Calculations on BiNiLa [F-43m, no. 216] ([001]–[110] shear strain: +3.6%) with HSE yield an average nearest-neighbor distance ⟨dNN⟩ of 2.847 angstrom, a d_min(Bi–first shell) of 2.836 angstrom and a longest Bi–neighbour distance in the first coordination sphere of 2.963 angstrom.

Calculations on TiV3In2C2 [P3m1] with MS2 yield a theoretical energy gap of 0.00 eV.

With GGA-PBEsol, we obtain for RuIr2 [P-3m1] a bulk modulus K of 377 GPa.

With GGA-PBEsol, we obtain for ordered AlP0.75As0.25 [Pmm2, no. 25] a theoretical energy gap of 1.22 eV.

Calculations on Sr4GeTeI2 [P2/m, no. 10] (uniaxially strained by +3% along [100]) with HISS yield a theoretical smallest direct gap of 0.762 eV, an E_strained − E_unstrained of 4.135 meV/atom and a uniaxial stress σ (positive in tension) of 1.119 GPa.

With LDA (VWN), we obtain for SnNi2Ta [Fm-3m, no. 225] a theoretical energy gap of 0.00 eV.

With r²SCAN, we obtain for Sn4SiGe3 [Cm] (+1% uniaxial strain along [001]) a softest optical mode frequency at q = 0 (negative if unstable) of 41.39 cm^-1.

With GGA-PBEsol, we obtain for ordered InP0.4As0.6 [Cm, no. 8] a Voigt–Reuss–Hill shear modulus of 28.54 GPa, a Young's modulus (Voigt–Reuss–Hill average) of 73.85 GPa, a Poisson's ratio (Voigt–Reuss–Hill average) of 0.294, an empirical Vickers hardness estimate of 4.310 GPa, a polycrystalline longitudinal sound velocity of 4.299 km s⁻¹ and a polycrystalline shear wave velocity of 2.323 km s⁻¹.

With HSE, we obtain for ordered Hf0.5Ti0.5GeC2 [P3m1, no. 156] (cell parameters taken from HfTiSi2C4) a theoretical smallest direct gap of 1.984 eV.

With GGA-PBEsol, we obtain for Fe3YLa2Si6 [C2/m, no. 12] a volume per atom of 17.1 Å³ per atom.

With r²SCAN, we obtain for AgPS3 [Immm, no. 71] a softest optical mode frequency at q = 0 (negative if unstable) of -109.2 cm^-1, a mean high-frequency relative permittivity of 4.841 and an isotropically averaged refractive index n(λ → ∞) of 2.200.

With GGA-PBEsol, we obtain for CdSnO2 [I-42d] a volume per atom of 17.4 Å³ per atom.

With HSE, we obtain for ordered Sc0.5Al0.5N [Pmmn, no. 59] a theoretical smallest direct gap of 2.022 eV.

Calculations on ordered In0.2Al0.8As0.8Sb0.2 [R3m, no. 160] with GGA-PBEsol (remark: doubtful) yield a lattice thermal conductivity in the c direction at room temperature of 11.44 W/m·K.

With HSE, we obtain for Al3InN3Sb [P3m1, no. 156] a D(E) averaged from about 0.2 eV below to about 0.2 eV above EF of 0.109 states/eV per atom.

Calculations on GeSi2 [I4_1/amd, no. 141] (uniaxially strained by -1% along [100]) with r²SCAN yield a lattice parameter c of 16.55 angstrom, a ρ of 3.436 g/cm3, an average nearest-neighbor distance ⟨dNN⟩ of 2.366 angstrom, a d_min(Si–first shell) of 2.351 angstrom, a longest Si–neighbour distance in the first coordination sphere of 2.396 angstrom and an avg. transverse strain εT of 0.189 %.

Calculations on IrRbTe2 [P-3m1, no. 164] with r²SCAN yield a hole effective mass mh* harmonically averaged over directions of 1.291 m₀.

Calculations on AgCu2I4 [P-42m] (-1.2% biaxial strain in the (001) plane) with GFN1-xTB (tight binding) yield a softest optical mode frequency at q = 0 (negative if unstable) of 47.89 cm^-1.

With DD-RSH-CAM, we obtain for RuAsSe [P2_1/c, no. 14] a theoretical smallest direct gap of 1.512 eV.

Calculations on TaNb2Pt3Al6 [Cmmm] with HSE (remark: doubtful: the cell and its end members may not have kept one structure) yield a ΔE_mix vs. P4/mmm NbPtAl2 and P4/mmm TaPtAl2 of 0.721 meV/atom.

Calculations on La4O [Pm-3m, no. 221] with r²SCAN yield a unit-cell edge length a of 5.202 angstrom, a ρ of 6.744 g/cm3 and an average nearest-neighbor distance ⟨dNN⟩ of 2.816 angstrom.

Calculations on InRb2H5 [I4mm, no. 107] with HSE yield a volume per atom of 20.8 Å³ per atom.

Calculations on Cd4MnSe2Te3 [Imm2] with HSE (remark: not the ground state) yield a theoretical energy gap of 1.25 eV.

Calculations on W4NbC5 [Amm2] with vdW-DF2 yield a D(E) averaged from about 0.2 eV below to about 0.2 eV above EF of 0.378 states/eV per atom.